- Mg→Ni substitution (Mg in place of Ni) at the Σ3 (112)[1-10] symmetric tilt GB in CsCl-structure NiAl, 0.80 nm² per solute atom: RPBE (remark: not checked against measurements) lowest segregation energy, referenced to a substitutional site in bulk NiAl (negative values favour segregation) -0.43 eV
- P substituting for Al at the coincidence interface of NiAl(110) with Ru(0001), substituting on the most compressed Al site, one solute atom per 0.93 nm², matched at 8:15 surface cells, rotated by 30°, Ru strained by -0.2% and -2.2%: r2SCAN (remark: not checked against measurements; an idealized interface, with no sites tried inside the Ru) ΔE_seg from a substitutional site in bulk NiAl (negative = attractive) -0.41 eV
- Cl substituting for Ni at the coincidence interface of NiAl(110) with two sheets of graphene, substituting on the most open Ni site, one solute atom per 1.04 nm², matched at 9:20 surface cells, rotated by 30°, graphene strained by 0.8% and -1.2%: r2SCAN+rVV10 (remark: not checked against measurements; an idealized interface, with no sites tried inside the graphene; the solute relaxes over 1 Å off that site) ΔE_seg from a substitutional site in bulk NiAl (negative = attractive) -4.30 eV
- S substituting for Ni at the coincidence interface of NiAl(110) with bcc Ta(110), substituting on the most compressed Ni site, one solute atom per 0.70 nm², matched at 2:3 surface cells, rotated by 0°, Ta strained by 0.1% and 0.1%: r2SCAN (remark: not checked against measurements; an idealized interface, with no sites tried inside the Ta) ΔE_seg from a substitutional site in bulk NiAl (negative = attractive) 0.11 eV
- Ni substituting for Al at the coincidence interface of NiAl(110) with Si-terminated 3C-SiC(111), one antisite atom per 1.16 nm², matched at 10:14 surface cells, rotated by 10.9°, SiC strained by 1.4% and -0.6%: PBEsol (remark: not checked against measurements; an idealized interface, with no sites tried inside the SiC) lowest segregation energy, referenced to a substitutional site in bulk NiAl (negative values favour segregation) -0.36 eV
- Al substituting for Ni at the coincidence interface of NiAl(110) with O-terminated α-quartz SiO2(0001), substituting on the most compressed Ni site, one antisite atom per 1.74 nm², matched at 15:8 surface cells, rotated by 30°, SiO2 strained by 2.9% and 0.8%: r2SCAN (remark: not checked against measurements; an idealized interface, with no sites tried inside the SiO2; the partner has distorted) ΔE_seg from a substitutional site in bulk NiAl (negative = attractive) -0.80 eV